Computed values

At the DFT (r2SCAN) level, the N-terminated rock-salt TaN(111) / C11b MoSi2(110) junction (from bottom to top, interface supercell of 7:3 surface cells, strain no more than 2.6%, close-packed rows 19° off those of the crystal before) (remark: an idealized interface; a layer is distorted or partly rebuilt) shows a net Bader charge per area of the lower TaN of 3.2 e/nm² and a net Bader charge per area of the upper MoSi2 of -3.2 e/nm².